Calculated properties

| formula | symmetry | system | method | remark | result |
|---|---|---|---|---|---|
| the reaction N2H4* → 2 NH2* on Ru(0001) precovered with 1.3 cod per nm² | - | 1.59 nm² cell, cod: 1,5-cyclooctadiene | harmonic transition-state theory on rev-vdW-DF2 | this method missed its lab check on clean surfaces' barriers; any barrier to entering the layer is left out | log10 of the reaction probability per collision from the gas (300 °C, if the layer doesn't block it) 0.0 |
| NH3-facilitated water attack on cluster-modeled SiO2 (Si(OSiH3)3-OH) with Si-O bond rupture in an aqueous medium | - | 3 further explicit waters, etchant at 1 mol/L, associative path | LC-ωPBE-D3(BJ)/SMD//B3LYP-D4 | this method missed its lab check | Gibbs energy of the reactant complex relative to the separated reactants (25 °C) 5.8 kJ/mol; Gibbs energy of the first transition state relative to the separated reactants (Si-O forms, 25 °C) 63.2 kJ/mol; Gibbs energy of the first intermediate relative to the separated reactants (adduct, 25 °C) 45.7 kJ/mol; Gibbs energy of the second intermediate relative to the separated reactants (adduct, 25 °C) 34.2 kJ/mol; Gibbs energy of the third transition state relative to the separated reactants (H transfer, 25 °C) 52.9 kJ/mol; Gibbs energy of the fourth transition state relative to the separated reactants (Si-O breaks, 25 °C) 61.8 kJ/mol |
| amorphous In-Ga-O with In:Ga = 2:1 | - | O atom (neighbours In at 2.06 Å (which has 4 O), In at 2.06 Å (5 O), In at 2.12 Å (6 O)), defect-free, quenched sample 7, 1 eV broadening, energy scale calibrated to ZnO's measured peak | LAK with a full core hole on r²SCAN geometries | not checked against measurements; a learned potential made the glass | peak cross-section of the O K-edge absorption (1st of 4 peaks) 0.95 Mb; peak cross-section of the O K-edge absorption (2nd of 4 peaks) 0.67 Mb; peak cross-section of the O K-edge absorption (3rd of 4 peaks) 0.77 Mb; peak cross-section of the O K-edge absorption (4th of 4 peaks) 0.45 Mb |
| first intermediate in the aqueous cleavage of the Si-Sb bond of SiF3-SbH2 (a cluster model of antimony-doped silicon) by OH⁻ | - | 3 further explicit waters, etchant at 1 mol/L, associative path; at this point: adduct | ωB97M-V/SMD//B3LYP-D4 | - | Si-Sb Wiberg bond order (bond to the leaving group) 0.86; intrinsic atomic orbital charge on the central Si 1.66 e; intrinsic atomic orbital charge on the leaving Sb 0.06 e; Si-O Wiberg bond order (new bond) 0.70 |
| layered hexagonal (held flat) GaN with Lu on 33.3% of the cation sites | - | clamped to the wurtzite phase's (0001) plane at 0% biaxial strain, one quasi-random Ga32Lu16N48 cell | PBEsol | not checked against measurements | lattice constant a 3.359 Å; lattice constant c 5.000 Å |
| bare (111)-oriented aluminum surface | - | ordered monolayer of the alkyne C6H10 (R-C≡CH → RCC* + ½ H2, R = butyl), 4.84 molecules per nm², 1 per cell | optB88-vdW on rev-vdW-DF2 geometries | not checked against measurements; a thicker slab binds a little more weakly | reaction energy per molecule (from the uncoated surface and the gas, negative if favourable) -0.94 eV |
| Ti2N | P42/mnm | Y on Ti's site | optB86b-vdW on r²SCAN geometries | not checked against measurements | solution energy (against bulk Y and bulk Ti) 1.88 eV |
| ZrF4* + AlH2* → AlH2F* + ZrF3* on the Al-terminated (110) surface of D0₂₃ ZrAl3 | - | - | RPBE//rev-vdW-DF2 | - | activation barrier from the separately adsorbed reactants 0.66 eV |
| oxidation of the Si–Si bond in the silicon cluster model SiH2(SiH3)-SiH3 by HO2⁻ in aqueous solution | - | 2 further explicit waters, etchant at 1 mol/L, multistep oxidation | PBE0-D3(BJ)/SMD//B3LYP-D4 | this method missed its lab check | Gibbs energy barrier at 25 °C (largest rise from the reactants or any minimum reached first) 51.3 kJ/mol; log10 of the Eyring rate per bond in s⁻¹ (25 °C, 1 mol/L of etchant) 3.8 |
| zirconium boride ZrB2 | P6/mmm, no. 191 | vacancy-mediated migration of Ag, on Zr's site, paired with a vacancy of Zr | PBEsol on r²SCAN geometries | not checked against measurements; may not be converged with the cell's size | solute-vacancy binding energy (positive if they attract) 0.06 eV |
| ferroelectric Pca2_1 Hf0.5Zr0.5O2(001) film sandwiched between Ti-terminated TiN(111) electrodes under short-circuit conditions | - | 8 cation planes thick, ordered alloy, rock-salt TiN strained to fit the film, abrupt single-domain model, polarization counted from cubic fluorite, with 1/2 H added for each outermost cation at its top interface, polarized away from the top interface | RPBE on r²SCAN+rVV10 geometries | not checked against measurements; the film became distorted at an interface | out-of-plane electric field in the film (negative if it opposes the polarization) -3.1 MV/cm |
| bilayer of GaSe-type Ga2SSe (S-Ga-Ga-Se from the bottom) on SnS2 in AbC CaaC stacking | - | sites lettered from the bottom, anions in capitals, strained to a common lattice | optB86b-vdW | not checked against measurements; sensitive to the choice of valence shells | energy relative to AbC AbbA stacking 77.48 meV per unit cell; interlayer spacing between the facing atomic planes 3.706 Å |
| Ag_2 cluster on Mo(110) with a 1/2 ML (2×1) O overlayer in threefold hollows | - | lowest form found, unreacted with the surface | r²SCAN+rVV10 | this method missed its lab check; rests on an intact structure that is metastable against reacting with the surface | binding energy per atom against isolated adatoms (positive if bound) 0.13 eV; energy to detach one atom as an isolated adatom 0.27 eV; energy per atom relative to the bulk metal 0.65 eV; binding energy per atom against free atoms (positive if bound) 2.52 eV |
| rhombohedral perovskite LaAlO3 | - | Mg-N pair (MgAl–NO), charge +2, C1 symmetry, local vibrational mode: the highest of 2 found about its light atoms | r2SCAN | - | share of the mode's kinetic energy (on the defect's N) 0.41; share of the mode's kinetic energy (on a nearby O) 0.17; share of the mode's kinetic energy (on an Al 1.84 Å from the defect's N) 0.16; share of the mode's kinetic energy (on an O 1.50 Å from the defect's N) 0.10; share of the mode's kinetic energy (on an O 1.47 Å from the defect's N) 0.10; angle of the motion from the c axis (for the defect's N) 57 degrees |
| fluorinated α-Al2O3 (0001) surface bearing 15.3 bridging F atoms/nm² | - | recoil ejection of O from the surface, kick 25° from the outward normal at a random open azimuth to the O atom, which has 4 O-Al bonds to the surface and lies 2.07 Å below the highest atom, 1.37 nm² cell at 0 K, one trajectory after a recoil of 20.51 eV | r²SCAN molecular dynamics | - | greatest force pulling the O back 13.88 eV/Å; rise of the O at the greatest force 1.18 Å; angle of its flight from the normal (as the O comes clear) 10 degrees; kinetic energy of its lateral motion (as the O comes clear) 0.02 eV; kinetic energy of the slab (as the O comes clear) 5.28 eV; largest displacement in the slab (as the O comes clear) 0.46 Å |
| gas-phase reaction Zn(Me-amd)2 → Zn(Me-amd) + Me-amd | - | Me-amd: N,N'-dimethylacetamidinato | a collision-limit estimate on CCSD(T)//PBE0-D3(BJ) | not checked against measurements; the program warned about an electronic state | log10 of an upper bound on the high-pressure rate constant in s⁻¹ (200 °C) -21.2; log10 of an upper bound on the high-pressure rate constant in s⁻¹ (300 °C) -13.9; log10 of an upper bound on the high-pressure rate constant in s⁻¹ (400 °C) -8.7 |
| nearest-neighbor C_Se–C_Se pair on opposite sides of a free-standing 2H-WSe2 monolayer | - | - | dielectric-dependent range-separated hybrid r²SCAN | a charge is only barely stable; such values missed their lab check | transition level above valence band (+1/0) 0.10 eV; transition level below conduction band (+1/0) 2.48 eV; transition level relative to the vacuum level (+1/0) -5.67 eV |
| Pt(MeCp)Me3 adsorbed on amorphous HfO2 with 6.7 F per nm² | - | coverage 0.84 per nm², intact | r²SCAN+rVV10 | one small patch, and a learned potential made the glass; the surface is metastable, as it has a lower form | net Bader charge on the adsorbate 0.06 e; vacuum level shift on adsorption -0.37 eV |
| Ta(NtBu)(NEt2)3 adsorbed on hydroxylated bixbyite In2O3(111), with 3.4 bridging OH per nm² | - | coverage 0.56 per nm², intact | r²SCAN+rVV10 | not checked against measurements | adsorption energy (negative if bound) -1.58 eV |
| Sb atom occupying an Ru site in amorphous Ru80P20 | - | mean over sites | PBEsol on r²SCAN geometries | not checked against measurements; a learned potential made the glass; some hops end in hardly any well; sites were chosen for an easy hop of the host's atom | barrier to hop into a neighbouring Ru vacancy 0.57 eV |
| HfO2 with the monoclinic P21/c structure, Y acceptors on 6.25% of the cation sublattice, O-site vacancies (1.56%) providing charge compensation | - | clamped to the polar phase's (111) plane at +2% biaxial strain, in its own lowest orientation, one quasi-random Hf30Y2O63 cell | HSE06 on r²SCAN+rVV10 geometries | not checked against measurements | energy relative to the polar Pca21 film 2.8 meV per formula unit |
| h-BN | P63/mmc | N on B's site next to O on N's site, at the measured lattice, charge 0, Cs symmetry, atom: the defect's O, with 2 B as neighbours | r2SCAN | - | single-atom (Einstein) wavenumber (stiffest axis, with all other atoms held) 930 cm-1; single-atom (Einstein) wavenumber (middle axis, with all other atoms held) 676 cm-1; single-atom (Einstein) wavenumber (softest axis, with all other atoms held) 384 cm-1 |
| (01-12) CrF3 at the fivefold site | - | reaction Cr(CH3)* + F* + CH4(g) → Cr(CH3)2* + HF(g) at a top Cr atom (originally bonded to 5 F), 1.27 nm² cell | rev-vdW-DF2//r²SCAN+rVV10 | not checked against measurements; a state may be metastable; its electronic state is in doubt | reaction energy of the ligand's uptake 2.26 eV |
| Zr2Al2O7 glass | - | reaction Zr-O + H2 → Zr-H + H-O of one molecule with one Zr-O bond, at one 2.23 Å bond picked for a low transition state, with the attacked Zr bonded to 7 O, and the leaving O to 3 Zr at angles of 87° and 146° to the bond, at the transition state | r²SCAN+rVV10 | a learned potential made the glass; other bonds change too | imaginary wavenumber with the rest of the glass held still 514 cm-1; distance from the attacked Zr to the leaving O 3.02 Å; distance from the attacked Zr to the molecule's attacking H 1.99 Å; distance from the molecule's attacking H to the transferred H 1.00 Å; distance from the leaving O to the transferred H 1.21 Å |
| H3PO4-promoted cleavage of the Si-O bond of SiF3-OPO(OH)2 by water in aqueous solution (cluster model of phosphosilicate glass) | - | 3 further explicit waters, etchant at 1 mol/L, associative path | PBE0-D3(BJ)/SMD//B3LYP-D4 | this method missed its lab check; the change with temperature is unreliable | log10 of the Eyring rate per bond in s⁻¹ (80 °C, 1 mol/L of etchant) 8.2; log10 of the Eyring rate per bond in s⁻¹ (160 °C, 1 mol/L of etchant) 8.9 |
| niobium silicide NbSi2 | P6_222, no. 180 | C40 structure, in shear on (11-20) along [0001], other stresses relaxed | r2SCAN | past the first instability in r2SCAN | stiffness of the softest long-wavelength acoustic wave (at 21% shear strain) -5.2 GPa |
| Si3N4 capped with SiO2 | - | Si atom (bonded to 1 O at 1.64 Å and 3 N at 1.75 to 1.78 Å; 3.6 Å from the defect's centre; 1.6 Å into the amorphous Si3N4 from the interface) at an N vacancy with added Cl (charge +2; 1.9 Å into the amorphous SiO2 from the interface) in a stack | r²SCAN ΔSCF on HSE06 geometries | atoms' shifts narrowly missed their lab check; one small model of the interface; atoms move off their sites; the frozen core made Si's shifts 12% too large in test molecules | core-level Si 2p binding-energy shift (relative to the same atom without the defect) 1.37 eV |
| Ru substituting for Si at the coincidence interface of tetragonal MoSi2(110) with Ta-terminated WC-type TaN(0001) | - | one solute atom per 0.71 nm², matched at 4:9 surface cells, rotated by 0.1°, TaN strained by 2.8% and 2.5% | r2SCAN | this method missed its lab check; an idealized interface, with no sites tried inside the TaN; may not be fully relaxed; the host has moments that may be an artifact; the conductor would break within itself first | Rice-Wang change in the work of separation per solute atom (negative if embrittling) (solute on the MoSi2 fracture surface) -0.11 eV; change in the work of separation per area (solute on the MoSi2 fracture surface) -0.02 J/m² |
| Ge–O scission by HF(aq) + H3O⁺(aq) in the Ge(OH)F2-OSiH3 cluster representing the oxide of SiGe | - | 3 further explicit waters, etchant at 1 mol/L, its parts already together, associative path | PBE0-D3(BJ)/SMD//B3LYP-D4 | this method missed its lab check | Gibbs energy of the product complex relative to the separated reactants (25 °C) -8.7 kJ/mol |
| bare WC(0001), ending in W | - | ordered monolayer of the carboxylic acid C13H26O2 (R-COOH → RCOO* + ½ H2, R = dodecyl), 5.47 molecules per nm², 2 per cell | optB88-vdW on rev-vdW-DF2 geometries | this kind of calculation missed its lab check; such changes were mostly too negative; noisy by about 0.05 eV; a carboxylate has bent over, and binds through its carbon too | change in work function on coating -1.17 eV |
| (10-14) FeCl2 | - | reaction Fe(hfac)* + Cl* + Hhfac(g) → Fe(hfac)2* + HCl(g) at a top Fe atom (originally bonded to 5 Cl), 1.50 nm² cell | HSE06-D3(BJ)//r²SCAN+rVV10 | not checked against measurements | reaction energy of the ligand's uptake 0.32 eV |
| hydroxylated β-Ga2O3(010) surface (initially 5.8 terminal OH nm⁻² and 5.8 bridging OH nm⁻²) at an adsorbed HF coverage of 5.8 nm⁻² | - | reaction HF(g) → HF(surface, split or whole), 1.37 nm² cell | r²SCAN+rVV10 | not checked against measurements; the starting surface has a lower form | mean reaction energy (from zero up to this coverage) -1.31 eV; mean reaction energy (from 4.4 per nm² up to this coverage) -1.13 eV |